Computed values

Q: What does SOGGA11 give for Sr$_4$Ca$_6$Pd$_3$Ir (space group P1)?
A: The electronic density of states near the Fermi level (within about 0.4 eV) is 0.513 states/eV per atom.

Task: estimate the HSE06 result for MgPd$_2$Ga (space group P4/mmm).
Answer: electronic density of states near the Fermi level (within about 0.4 eV) 0.345 states/eV per atom

Q: What does PBEsol give for Ti$_2$Ta$_2$CoAl$_7$ (space group Imm2)?
A: The electronic density of states near the Fermi level (within about 0.4 eV) is 0.586 states/eV per atom, the near-E$_F$ spin polarization is -1.91 % and the max. atomic spin moment m$_s$ is 0.446 μB.

Q: What does r2SCAN give for a substitutional C impurity at the N site (site 2 of 2) in Ga$_6$N$_2$PAs$_3$ (space group P1) (substitution level 1/4)?
A: The electronic density of states near the Fermi level (within about 0.4 eV) is 0.121 states/eV per atom.

Q: What does r2SCAN give for a neutral Si vacancy (next to 9 Si, 1 Ti, 2 W and 2 Zr) in ZrTiW2Si8 (space group C222) (24-atom cell)?
A: The electronic density of states near the Fermi level (within about 0.4 eV) is 0.305 states/eV per atom.

Task: estimate the GAM result for Mg$_2$WPd$_9$ (space group P4/mmm).
Answer: electronic density of states near the Fermi level (within about 0.4 eV) 0.655 states/eV per atom

Q: What does OFR2 give for CaMgYZn (space group F-43m)?
A: The electronic density of states near the Fermi level (within about 0.4 eV) is 0.710 states/eV per atom.

Task: estimate the BEEF-vdW result for Nb$_{14}$WZn (space group P4/mmm).
Answer: electronic density of states near the Fermi level (within about 0.4 eV) 1.096 states/eV per atom